DFT results

formula	space group	method	magnetic moment [μ_B/atom]
As$_{4}$BaKMn$_{4}$	#123	r2SCAN	0.00